BiSbS3, nanosheet
functional: GGA-PBEsol
remark: doubtful
ionisation energy: 6.03 eV